rev-vdW-DF2 predicts that MnFeS2 (P-4m2) (-1.5% biaxial strain in the (001) plane, other dimensions held) (remark: not the ground state; doubtful) has an orbital moment of the most magnetic element of 0.013 μB, an energy relative to the unstrained cell of 3.320 meV/atom and a mean in-plane stress, positive in tension of -1.653 GPa. GGA-PBEsol predicts that Pd₆FeMg (P4/mmm) has an orbital moment of the most magnetic element of 0.059 μB, a Poisson's ratio (Hill average) of 0.341, a longitudinal speed of sound in a polycrystal of 4.949 km/s, a transverse speed of sound in a polycrystal of 2.429 km/s and an elastic Debye temperature of 333.8 K. GGA-PBEsol predicts that CrMn2Co (Fm-3m) (+2.4% biaxial strain in the (110) plane, other dimensions held) (remark: doubtful) has an orbital moment of the most magnetic element of 0.013 μB, an energy relative to the unstrained cell of 16.67 meV/atom and a mean in-plane stress, positive in tension of 9.661 GPa. GGA-PBEsol predicts that GaCoFeV (F4̄3m) (uniaxially strained by +1.6% along [001]) has an orbital moment of the most magnetic element of 0.003 μB, an energy relative to the unstrained cell of 0.630 meV/atom and a uniaxial stress, positive in tension of 1.087 GPa. rVV10 predicts that Fe₂Sb₃ (R3̄c) (+1.5% equibiaxial strain in (0001), other strain components zero) (remark: doubtful) has an orbital moment of the most magnetic element of 0.060 μB, an energy relative to the unstrained cell of 6.044 meV/atom and a mean in-plane stress, positive in tension of 2.814 GPa. GGA-PBEsol gives Mn3Si (Fm-3m) (-1% uniaxial strain along [111]) (remark: doubtful) an orbital moment of the most magnetic element of 0.011 μB, an energy relative to the unstrained cell of 1.353 meV/atom and a uniaxial stress, positive in tension of -3.730 GPa. GGA-PBEsol gives CoRhMnSi (F4̄3m) (biaxially strained by -1% in the (001) plane) an orbital moment of the most magnetic element of 0.020 μB, an energy relative to the unstrained cell of 2.079 meV/atom and a mean in-plane stress, positive in tension of -2.741 GPa. DFT-LDA gives MnTe (F-43m) (+1.5% biaxial strain in the (111) plane, other dimensions held) an orbital moment of the most magnetic element of 0.047 μB, an energy relative to the unstrained cell of 3.768 meV/atom and a mean in-plane stress, positive in tension of 1.151 GPa. r²SCAN gives In₃Co₂Mn (P4/mmm) (remark: doubtful) an orbital moment of the most magnetic element of 0.015 μB. GGA-PBEsol predicts that MnPtPd2 (P4/mmm) (on the lattice of MnPtNi2) has an orbital moment of the most magnetic element of 0.069 μB. DFT-LDA gives SnZn₂Ni₄Fe (P4/mmm) (remark: not the ground state) an orbital moment of the most magnetic element of 0.096 μB, a Poisson's ratio (Hill average) of 0.402, a longitudinal speed of sound in a polycrystal of 5.036 km/s, a transverse speed of sound in a polycrystal of 2.036 km/s and an elastic Debye temperature of 301.1 K. GGA-PBEsol predicts that TiMnF₆ (Fm3̄m) (biaxially strained by -0.5% in the (111) plane) (remark: doubtful: the differences between the cells may be largely numerical noise or rounding) has an orbital moment of the most magnetic element of -0.001 μB. rVV10 gives CoRu2Sb (Fm-3m) an orbital moment of the most magnetic element of 0.134 μB. DFT-LDA gives Cr₃MnTe₄ (P4̄2m) an orbital moment of the most magnetic element of 0.050 μB, a Poisson's ratio (Hill average) of 0.413, a longitudinal speed of sound in a polycrystal of 2.298 km/s, a transverse speed of sound in a polycrystal of 0.887 km/s and an elastic Debye temperature of 104.8 K. DFT-LDA gives L10 NiFe an orbital moment of the most magnetic element of 0.067 μB. r²SCAN gives Nb2Co4Si3 (P-3m1) (on the lattice of Nb2Co4Al3) (remark: doubtful) an orbital moment of the most magnetic element of 0.040 μB. GGA-PBEsol gives Co₅Y₂Sb₂ (P4/mmm) an orbital moment of the most magnetic element of 0.061 μB, a Poisson's ratio (Hill average) of 0.388, a longitudinal speed of sound in a polycrystal of 4.427 km/s, a transverse speed of sound in a polycrystal of 1.896 km/s and an elastic Debye temperature of 250.0 K. DFT-LDA gives PdCoRhV (Pmmm) an orbital moment of the most magnetic element of 0.039 μB. GGA-PBEsol predicts that CoFe₂ (P3̄m1) (biaxially strained by -2.4% in the (0001) plane) has an orbital moment of the most magnetic element of 0.049 μB, an energy relative to the unstrained cell of 18.92 meV/atom and a mean in-plane stress, positive in tension of -11.50 GPa. DFT-LDA gives Ni₄PdCoFe₂ (P4/mmm) an orbital moment of the most magnetic element of 0.066 μB, a Poisson's ratio (Hill average) of 0.302, a longitudinal speed of sound in a polycrystal of 6.314 km/s, a transverse speed of sound in a polycrystal of 3.361 km/s and an elastic Debye temperature of 505.4 K. DFT-LDA predicts that ZnPt₄Fe (P4/mmm) has an orbital moment of the most magnetic element of 0.043 μB, a Poisson's ratio (Hill average) of 0.339, a longitudinal speed of sound in a polycrystal of 4.595 km/s, a transverse speed of sound in a polycrystal of 2.268 km/s and an elastic Debye temperature of 316.2 K. r²SCAN predicts that Rh5Co (P-3m1) (+1% biaxial strain in the (0001) plane) (remark: doubtful) has an orbital moment of the most magnetic element of 0.107 μB, an energy relative to the unstrained cell of 4.630 meV/atom and a mean in-plane stress, positive in tension of 5.331 GPa. GGA-PBEsol predicts that VMnCoPd (Pmmm) (remark: doubtful) has an orbital moment of the most magnetic element of 0.017 μB, a shear modulus (Hill average) of 112.7 GPa, a Young's modulus (Hill average) of 277.6 GPa, a Poisson's ratio (Hill average) of 0.232, a longitudinal speed of sound in a polycrystal of 5.891 km/s and a transverse speed of sound in a polycrystal of 3.481 km/s. GGA-PBEsol predicts that Hg₃MnSe₄ (P4̄3m) (biaxially strained by +1% in the (111) plane) (remark: doubtful: the differences between the cells may be largely numerical noise or rounding) has an orbital moment of the most magnetic element of 0.012 μB.